Calculated properties

Crystal  Space group  Case  Functional  Remark  Result
tetragonal AgAl5  P4/mmm  -  r2SCAN+SOC  -  volume 16 Å³/atom
NaSbSe3  C2/m  on the lattice of NaPSe3  HISS+SOC  -  theoretical smallest direct gap 1.740 eV
tetragonal BrCs2IO8  I-4m2  -  SevenNet-0+D3(BJ) (machine-learned potential)  doubtful: the cell and its end members may not have kept one structure  energy of mixing from CsO4Br and CsO4I in the I41/amd structure 5.771 meV/atom
cubic AsB  -  +1.12% shear, axes [110] and [001]  PBEsol on HSE06 bands+SOC  -  electron mobility at 300 K (mean over directions) 1435 cm²/(V s); hole mobility at 300 K (mean over directions) 3273 cm²/(V s)
cubic Hg3MgSe4  P-43m  -  HSE06  -  theoretical band gap 0.7 eV
PdPt2TeS4Se  P1  -  r2SCAN+D3(BJ)  -  volume 20 Å³/atom
TiRu5  Cmmm  -  BEEF-vdW  -  density of states within about 0.2 eV of the Fermi level 1.152 states/eV per atom
cubic AlO4V  F-43m  under biaxial strain of +2% in the (001) plane  BLYP+U  -  energy relative to the unstrained cell 3.876 meV/atom; mean in-plane stress, positive in tension 1.432 GPa
Li2ScBS4  I-4  -  HSE06  -  lowest optical phonon at the zone centre (negative if imaginary) 117.0 cm⁻¹
monoclinic S2Sb2Te  C2/m  -  vdW-DF2  -  highest zone-centre vibration of the computed cell 224.1 cm⁻¹
tetragonal CaGeN  P4/nmm  uniaxial [001] strain of +2%  HSE06  -  theoretical band gap 0.0 eV
trigonal Ga3InP3Sb  P3m1  under biaxial strain of +1.6% in the (11-20) plane  HSEsol+SOC  -  energy relative to the unstrained cell 6.070 meV/atom; mean in-plane stress, positive in tension 2.591 GPa
tetragonal AsCaMg2N  P4/mmm  -  PBEsol  -  shear modulus (Hill average) 65.44 GPa; Young's modulus (Hill average) 154.3 GPa; elastic constant C11 168.1 GPa; elastic constant C12 58.59 GPa; elastic constant C13 27.37 GPa; elastic constant C33 161.9 GPa
rhombohedral CdMgO4Zn2  R3m  -  TASK  -  mean electron effective mass 0.31 m_e
orthorhombic CaO2  Immm  external pressure of 2.5 GPa  HSE06+BSE  -  binding energy of the lowest direct exciton 2.055 eV
tetragonal IrMo2Ni  P4/mmm  -  PET-OMAD-S (machine-learned potential)  -  volume 14 Å³/atom